Calculated properties

Calculations on Cd2H4KMnO8 [No. 2] with r2SCAN yield a density of 3.72 g/cm³, an energy relative to the most stable decomposition products of 47 meV/atom and an energy of cohesion of 3.67 eV atom⁻¹. Calculations on Mn3Cu [P4/nmm] with r2SCAN yield a density of 6.90 g/cm³, an energy relative to the most stable decomposition products of 11 meV/atom, an energy of cohesion of 3.47 eV atom⁻¹ and a density of states at the Fermi energy of 0.39 per eV per atom.